First-principles data

HSE06 run on BaPb2O3 (C2/c) finished: calculated bandgap energy = 2.6 eV
LDA run on K2CdBr2Cl2 (C2/m), (001) biaxial strain, ε = -1.5% finished: calculated bandgap energy = 2.9 eV
HSE06 run on Zr2CdN (Cmcm) finished: minimum optical phonon frequency ω_min at the Γ point (imaginary modes negative) = 61.10 cm^-1
PBEsol run on ordered Mg0.5Cd0.5SnP2 (I-4) finished: minimum optical phonon frequency ω_min at the Γ point (imaginary modes negative) = 66.18 cm^-1
HSE03 run on Nb3FeRh2 (P4/mmm) finished: average DOS within approximately ±0.2 eV of the Fermi level = 0.634 states/eV per atom, spin polarization ratio near the Fermi energy = 15.96 %, max. atomic spin moment m_s = 2.940 Bohr magnetons
DD-r2SCANH run on 27R-silicon carbide (R3m), -1% [0001] uniaxial strain finished: calculated bandgap energy = 3.2 eV; vs measured: unstrained SiC (6H, P63mc): band gap = 3.0 eV (indirect)
HSE06 run on Na2CoO2 (R-3m) finished: calculated bandgap energy = 0.0 eV
rev-vdW-DF2 run on YGe3 (Cmcm) finished: volume per atom = 21 Å³ per atom
optPBE-vdW run on TaAl2 (Pmmn) finished: average DOS within approximately ±0.2 eV of the Fermi level = 0.513 states/eV per atom
PBEsol run on KIrO2 (P63/mmc) (remark: doubtful: two programs disagree under PBEsol) finished: ΔH_f = -1.0 eV atom⁻¹
PET-OMAD-S (machine-learned potential) run on TiTa4 (R-3m), (0001) biaxial strain, ε = -3.6% finished: minimum optical phonon frequency ω_min at the Γ point (imaginary modes negative) = 92.21 cm^-1
vdW-DF2 run on Hf3SSe4Te (P3m1) (remark: doubtful: it includes the strain energy of another functional's geometry) finished: ΔH_f = -1.3 eV atom⁻¹
HSE06 run on NaPtAgGe2 (I-4m2) finished: average DOS within approximately ±0.2 eV of the Fermi level = 0.295 states/eV per atom, Voigt–Reuss–Hill shear modulus = 6.26 GPa, E_VRH = 18.26 GPa, Poisson's ratio ν_H in the Hill approximation = 0.458, longitudinal acoustic velocity (polycrystalline average) = 3.190 km s⁻¹, transverse elastic wave velocity in the polycrystal = 0.886 km s⁻¹
LDA run on TiSnPtS6 (P3m1) finished: calculated bandgap energy = 0.2 eV
PET-OMat-S (machine-learned potential) run on Mg2Co3In (Cmmm) (remark: without LO-TO splitting) finished: highest Γ-point phonon frequency = 313 cm^-1
HSE06 run on Cs2CoRhS4 (Imm2) (remark: doubtful: the cell and its end members may not have kept one structure) finished: enthalpy of mixing ΔH_mix from the Immm end members CsCoS2 and CsRhS2 = 35.75 meV atom⁻¹
GAM run on Ca2LaNbO6 (R3), (0001) plane strained biaxially by +2%, remaining dimensions unchanged finished: calculated minimum direct band gap = 3.574 eV
r2SCAN+SOC run on Sc6Cr2InS3 (C2/m) (remark: not the ground state) finished: average DOS within approximately ±0.4 eV of the Fermi level = 0.596 states/eV per atom, max. atomic spin moment m_s = 3.993 Bohr magnetons, magnitude of the largest atomic orbital magnetic moment = 0.016 Bohr magnetons
HSE06 run on ordered Mg0.25Cd0.5Zn0.25O (R3m) finished: calculated minimum direct band gap = 1.489 eV
r²SCAN run on Sc5YO9 (P3m1) finished: volume per atom = 11 Å³ per atom
DD-r2SCANH run on RbNaZnO2 (C2/c) finished: calculated minimum direct band gap = 4.994 eV
r²SCAN run on BaMg3La2 (P4/mmm) finished: average DOS within approximately ±0.4 eV of the Fermi level = 0.954 states/eV per atom
PBEsol run on Al2B3N4Sb (Imm2) finished: average DOS within approximately ±0.2 eV of the Fermi level = 0.139 states/eV per atom
PET-OMat-S (machine-learned potential) run on LaRuCoB2 (I-4m2) finished: incompressibility = 117 GPa
r2SCAN+rVV10 run on Ti3S2Te4 (P3m1) finished: ΔH_f = -1.1 eV atom⁻¹
PBEsol run on CsKPdGe2 (P-6m2), (10-10) biaxial strain, ε = -1% (remark: without LO-TO splitting) finished: highest Γ-point phonon frequency = 408 cm^-1
HSE06 run on TiAu4 (I4/m), -1.5% [100] uniaxial strain finished: calculated bandgap energy = 0.0 eV
PBEsol run on AlB2-type HfB2 (P6/mmm) finished: c-axis resistivity–mean free path product = 23.23 10⁻¹⁶ Ω m²
PBEsol run on WO3 (tungsten(VI) oxide) (P2_1/c) (remark: without LO-TO splitting) finished: highest Γ-point phonon frequency = 1062 cm^-1
HSE12s run on Mg2HgSeTe2 (Cm) finished: calculated bandgap energy = 1.9 eV
PBEsol run on K2BaSrI6 (R3) finished: Debye characteristic temperature from elastic data = 90.54 K
LDA run on CuGa3As2Se2 (P-4m2) finished: volume per atom = 22 Å³ per atom